Q: What does r2SCAN give for samarium disilicate (space group P21/c, monoclinic)?
A: The mass density is 5.89 g/cc and the energy relative to competing phases is -24 meV/atom.
Measurements on it find a density of 5.2 g/cm³ (monoclinic).

Q: What does r2SCAN give for bismuth niobate (space group Cmc21, orthorhombic)?
A: The mass density is 7.28 g/cc, the energy relative to competing phases is 25 meV/atom and the cohesive energy Ec is 5.63 eV atom⁻¹.
Measurements on BiNbO4 (phase not stated) find a density of 7.297 g/cm³ (from XRD lattice parameters).

Task: estimate the r2SCAN result for BaV2O6 (space group C222).
Answer: mass density 3.92 g/cc, energy relative to competing phases -14 meV/atom and cohesive energy Ec 6.00 eV atom⁻¹

Q: What does r2SCAN give for SnV4O12 (space group C2, monoclinic)?
A: The mass density is 3.41 g/cc, the energy relative to competing phases is 38 meV/atom and the cohesive energy Ec is 5.63 eV atom⁻¹.